Computed values

r²SCAN run on NiZn8Ga2 (C2/m) finished: spectral width of the hyperbolic regime = 0.00 eV, interband ε2 averaged over 800–2500 nm = 68
r²SCAN run on CaYCuTe2S (Cmcm) finished: E_f = -1.5 eV atom⁻¹
r2SCAN+U run on ZnMn(SeO4)2 (I-4m2) finished: electron occupation of the 3d subshell per zinc atom = 10, occupied Zn 3d band centre relative to the VBM = -4.89 eV, electron occupation of the 3d subshell per manganese atom = 5.1, occupied Mn 3d band centre relative to the VBM = -1.41 eV, electron occupation of the 4p subshell per selenium atom = 1.4, occupied Se 4p band centre relative to the VBM = -6.20 eV
r²SCAN run on YPt4Au (F-43m) finished: bare Drude plasma energy = 5.26 eV, total solar absorptance of an opaque surface = 38 %, visible light transmission (VLT) through a 10 nm film = 18 %, interband ε2 averaged over 800–2500 nm = 34
r2SCAN shifted to the HSE06 gap run on CaRu2O6 (P-31m) finished: computed blueshift of the absorption onset from the bandgap = 0.16 eV, direct optical absorption onset E_onset at 10 μm⁻¹ = 2.57 eV, direct optical absorption coefficient α at λ = 589 nm = 0.00 per μm, ideal PCE at 0.5 μm absorber thickness (direct transitions only) = 11.3 %
r²SCAN run on CaTi4S8 (R-3m) finished: Ca 3d PDOS at EF (states/eV/Ca atom) = 0.11, Ti 3d PDOS at EF (states/eV/Ti atom) = 0.95, S 3p PDOS at EF (states/eV/S atom) = 0.072
r²SCAN run on WCrRuPt (Pmmm) finished: wavelength at the reflectance minimum = 430 nm, reflectance at the dip = 60 %
r2SCAN+U run on TaV2MoO6 (R3) finished: E_f = -2.5 eV atom⁻¹
r²SCAN run on CaHf2TiN4 (Imma) finished: g(EF) = 0.29 per eV per atom
r²SCAN run on V4Mo2Ge3C3 (C2/c) finished: g(EF) = 0.66 per eV per atom
HSE run on CuMn2Br5 (Cm) finished: computed band-gap energy = 3.5 eV
r²SCAN run on Ti2GeC MAX phase (P63/mmc) finished: bare Drude plasma energy = 4.68 eV, smallest principal value of unscreened ħω_p = 4.04 eV, energy of the lowest plasmon mode = 17.70 eV, total solar absorptance of an opaque surface = 47 %, visible light transmission (VLT) through a 10 nm film = 24 %, spectral width of the hyperbolic regime = 0.00 eV
r2SCAN+rVV10 run on Cs5HI4 (I4) finished: I NQCC (absolute value) = 33.9 MHz, maximum iodine nuclear quadrupole resonance (NQR) frequency = 9.38 MHz
r²SCAN run on CaPdZnGa2 (I-4m2) finished: L* = 85, color coordinate a* = -4, CIELAB b* = 16, CIELAB chroma C* = 16
r²SCAN run on TaRh2Au (P4/mmm) finished: elastic constant C11 = 381 GPa, elastic constant C12 = 171 GPa, elastic constant C13 = 211 GPa, elastic constant C33 = 378 GPa, elastic constant C44 = 158 GPa, elastic constant C66 = 135 GPa
r²SCAN run on TaMo2 (P-3m1) finished: Ta 5d PDOS at EF (states/eV/Ta atom) = 0.30, Mo 4d PDOS at EF (states/eV/Mo atom) = 0.42
r2SCAN+rVV10 run on Y2RhBi (P21/m) finished: elastic constant C11 = 132 GPa, elastic constant C12 = 59.8 GPa, elastic constant C13 = 39.3 GPa, elastic constant C22 = 129 GPa, elastic constant C23 = 82.2 GPa, elastic constant C33 = 97.7 GPa
r2SCAN+rVV10 run on Sr2PaScBi4 (P2/m) finished: electric field gradient Vzz at Sc = -0.067 ×10²¹ V/m², EFG asymmetry (Sc) = 0.65, Sc NQCC (absolute value) = 0.358 MHz, maximum scandium nuclear quadrupole resonance (NQR) frequency = 0.073 MHz
r²SCAN run on PtCu4Au5 (P4/mmm) finished: reflectivity at 450 nm = 53 %, reflectivity at 550 nm = 63 %, reflectivity at 633 nm = 68 %, reflectivity at 650 nm = 70 %
r2SCAN+rVV10 run on CaSnGeCl6 (P42nm) finished: electron occupation of the 3p subshell per chlorine atom = 5.5, occupied Cl 3p band centre relative to the VBM = -2.99 eV
r2SCAN+rVV10 run on Rb3Y2ScTe6 (C2/m) finished: hole effective mass along the a axis = 0.36 m₀, hole effective mass along [010] = 0.37 m₀, hole effective mass perpendicular to the ab plane = 2.8 m₀
r²SCAN run on Na4CuPt3O8 (C2/m) finished: effective mass of electrons = 39.00 m₀
r²SCAN run on LaPtCuSn2 (P4/nmm) finished: E_f = -0.8 eV atom⁻¹
r²SCAN run on Ti4Nb2In3N3 (C2/c) finished: Drude plasma frequency = 2.97 eV, √⟨v_F²⟩ = 3.18 ×10⁵ m/s, product of resistivity and mean free path = 19.1 ×10⁻¹⁶ Ω m², lowest free-carrier plasma energy = 2.16 eV, highest plasma frequency ωp in any direction = 3.31 eV, resistivity–mean free path product along the best axis = 15.7 ×10⁻¹⁶ Ω m²